DFT results

- germanium (Ge) (space group Fd3̄m), 90° partial dislocation of Shockley type, Burgers vector 1/6⟨112⟩, line along ⟨110⟩, glide plane (111), core structure: glide set, with the double-period reconstruction, dipole array with cores 20 Å apart: r2SCAN (remark: the same calculation in HSE06 missed its lab check) highest occupied electronic state referenced to the bulk valence band edge (bulk Eg = 0.34 eV) 0.02 eV, LUMO energy above the bulk valence-band edge, with a bulk bandgap of 0.34 eV 0.24 eV